Simulation summary

crystal; symmetry; case; functional; remark; ΔE_sub [eV]
tetragonal Rb2PtBr2I4; I4/mmm, No. 139; S replacing Br, 1 in 8; SevenNet-0 (machine-learned potential); -; 1.4
beta-K2SO4-type Ba2SiO4; -; Lu replacing Ba (7-fold site), 1 in 8; optB88-vdW; doubtful: it includes the strain energy of another functional's geometry; 2.4
tetragonal intermetallic Y5Pd4In; P4/mmm, No. 123; Sr replacing Y (14-fold site), 1 in 20; PBEsol; doubtful; 0.6
ZrAu3Al2; P63/mmc; Pt substituting for Au (11-fold site), 1 in 18; PBEsol; -; -1.1
K3Ni2F7; I4/mmm; Sr substituting for K (9-fold site), 1 in 6; AM05; not the ground state; -2.4
FeSi-type RuSi; -; Ni replacing Si, 1 in 16; PBEsol; -; 2.3
monoclinic SrLaFeSnO6; Pc, No. 7; Al replacing Sn, 1 in 4; r²SCAN+rVV10; "not the ground state; doubtful: it includes the strain energy of another functional's geometry"; -2.4
hexagonal KAs4O6Br; P6/mmm, No. 191; Sn replacing As, 1 in 12; HSE06; doubtful: it includes the strain energy of another functional's geometry; 0.6
SrLa2O4; Fd-3m; Hf substituting for La, 1 in 8; r²SCAN+D3(BJ)-ATM; -; 0.8
V3Mn4Si; R-3m; Pb substituting for Si, 1 in 4; r²SCAN+rVV10; doubtful: it includes the strain energy of another functional's geometry; 3.8
tetragonal lanthanum palladium gold germanide La2PdAu3Ge4; P4mm, No. 99; Ag replacing Au (5-fold site), 1 in 12; PBEsol; -; 0.7
tetragonal intermetallic Ca3PdAg2; P4/mmm, No. 123; Au replacing Pd, 1 in 4; PET-OMat-S (machine-learned potential); -; -0.2
rhombohedral Al8C3N4; R-3m, No. 166; H replacing N (site 2 of 2), 1 in 12; PET-MAD-S 1.6 (machine-learned potential); -; 5.5
tetragonal intermetallic Sr2Au4InSn3; P-4m2, No. 115; Mg replacing In, 1 in 4; r2SCAN; -; -0.4
orthorhombic Cu2ZnSiSe4; -; As replacing Zn, 1 in 4; r²SCAN+rVV10; -; 3.0
tetragonal Cu2ZnGeTe4; I-42m, No. 121; Co replacing Cu, 1 in 8; PET-OMat-S (machine-learned potential); -; 0.7